{"compound": "Ca3Ni", "space_group": "Cmcm", "method": "r2SCAN+rVV10", "layer spacing in the crystal [Å]": 6.40, "shortest contact between layers [Å]": 3.97}
{"compound": "CoC4N2H4Cl2", "space_group": "Cmmm", "method": "r2SCAN+rVV10", "layer spacing in the crystal [Å]": 6.01, "shortest contact between layers [Å]": 2.10}